At the optB88-vdW level, ordered Mg0.4Zn0.6O in Imm2, #44 shows an E_f of -2.22 eV/atom.